Ag2CoAlS4 in No. 5 by DFT-r2SCAN -> net magnetic moment μ 0.38 μ_B/atom
zirconium trisulphide (ZrS3) in No. 11, tellurium-on-zirconium substitution, 1 in 8 by r²SCAN+D3(BJ)-ATM -> energy of substitution 6.63 eV